First-principles data

crystal & system & theory & remark & activation energy of permeability (peak of the lowest-barrier path across the glass, gas-phase reference) [eV] & diffusion barrier (highest point on the lowest-barrier path through the glass, relative to the lowest-energy site) [eV] \\
\hline
densified glassy SiO2 & one NH3 molecule, closest guest–host pair H···O at 1.82 Å, in one cell's bottleneck, bounded by a ring of 8 Si plus 8 O and centred 1.74 Å from the nearest atom of the glass without the guest & rev-vdW-DF2 on r²SCAN+rVV10 geometries & not checked against measurements; the glass is a bond-switching model; one of the path's saddles is unconfirmed, so the barrier may be too low; a lower path may be missing & 1.04 & 1.55 \\